Simulation summary

PBE+D3(BJ) predicts that a two-dimensional structure of MoOS (P4/nmm) (2 layers) has an electron work function of 5.13 eV.

LDA predicts that a two-dimensional structure of HfTe$_2$ (P-3m1) (2 layers) has an electron work function of 5.00 eV.

GGA-PBEsol gives the (100) face of RuAl$_2$ (I4/mmm) (12.5 Å film) an electron work function of 4.39 eV.

GGA-PBE gives the (001) surface of Hf3C2N (Immm) (19.4 Å film) an electron work function of 3.79 eV.

GGA-PBE gives the (11-20) face of MnFeTe$_2$ (P-3m1) (4.1 Å film) an electron work function of 4.95 eV.

GGA-PBE predicts that the (010) face of ordered Hf$_{0.5}$Ti$_{0.5}$Si (Pmc2$_1$) (5.1 Å film) has an electron work function of 4.12 eV.

GGA-PBEsol predicts that the (11-20) face of Li$_3$InGa (R3m) (4.5 Å film) has an electron work function of 3.49 eV.

r²SCAN predicts that the (110) face of PdNiGe$_2$ (Pmm2) (4.8 Å film) has an electron work function of 4.69 eV.

PBE+D3(BJ) predicts that a slab model of the (101) surface of AgO (about 8 Å thick, with Se for the outermost O) has an electron work function of 5.24 eV.

WC predicts that a (111) film of NiAg3 (about 9 Å thick, with Pt for the outermost Ag) has an electron work function of 5.65 eV.

BLYP gives the (110) face of RuCuAl$_2$ (P4/mmm) (6.4 Å film) an electron work function of 4.16 eV.

GGA-PBEsol gives the (110) face of TaP (I4$_1$md) (4.7 Å film) an electron work function of 4.66 eV.

BLYP predicts that the (110) face of FeCoPt$_2$ (Pmmm) (8.7 Å film) has an electron work function of 4.59 eV.

GGA-PBEsol gives the (10-10) surface of delafossite CuInO2 (R-3m) (5.7 Å film) an electron work function of 5.57 eV.

GGA-PBEsol predicts that the (101) face of CoNiSi$_4$ (P4/mmm) (6.2 Å film) has an electron work function of 5.04 eV.

GGA-PBE gives a slab model of the (110) surface of ordered Zn$_{0.5}$Cd$_{0.5}$O (about 9 Å thick ({100} on the underlying cubic axes), with Mn for the outermost Cd) an electron work function of 4.09 eV.

GGA-PBEsol gives the (11-20) face of Nb$_2$CN (P3m1) (9.8 Å film) an electron work function of 3.90 eV.

GGA-PBEsol predicts that the (010) surface of VW2CN2 (Amm2) (8.5 Å film) has an electron work function of 4.57 eV.

rev-vdW-DF2 gives a two-dimensional structure of FeNiCl$_4$ (C2/m) (2 layers) an electron work function of 5.87 eV.

LDA predicts that the (11-20) face of PtTe (R-3m) (4.0 Å film) has an electron work function of 4.71 eV.

RPBE gives a slab model of the (110) surface of NiAl (about 10 Å thick, with In for the outermost Al) an electron work function of 3.57 eV.

GGA-PBE gives the (001) surface of Ta2WSi6 (C222) (13.0 Å film) an electron work function of 4.09 eV.

RPBE gives the (101) face of RhPb$_2$ (I4/mcm) (11.0 Å film) an electron work function of 3.62 eV.

RPBE predicts that Cu₂AsBr(11-20) (No. 156) (8.9 Å slab) has an electron work function of 4.48 eV.

LDA predicts that the (10-10) face of TiNb$_2$CN$_2$ (P-3m1) (5.4 Å film) has an electron work function of 3.97 eV.

GGA-PBE gives the (010) face of Ga$_3$Sn (Cm) (5.2 Å film) an electron work function of 4.34 eV.

r²SCAN predicts that the (11-20) face of ordered Ta$_{0.25}$Nb$_{0.75}$N (P-6m2) (7.4 Å film) has an electron work function of 3.99 eV.

GGA-PBEsol gives the (001) face of KFeCl$_3$ (Pnma) (21.3 Å film) an electron work function of 4.05 eV.

GGA-PBE predicts that a slab model of the (110) surface of HfC (about 10 Å thick, with Ti for the outermost Hf) has an electron work function of 3.99 eV.

HSE gives a Ta-on-W substitution (Ta$_\text{W}$) in a sheet of ordered W$_{0.5}$Mo$_{0.5}$S$_{1.5}$Te$_{0.5}$ (25% Ta) (remark: doubtful) an electron work function of 6.05 eV.

GGA-PBEsol predicts that a slab model of the (11-20) surface of CaSi$_2$ (about 8 Å thick, with Cd for the outermost Ca) has an electron work function of 4.85 eV.

LDA predicts that the (001) face of rock salt LuBi (12.3 Å film) has an electron work function of 4.28 eV.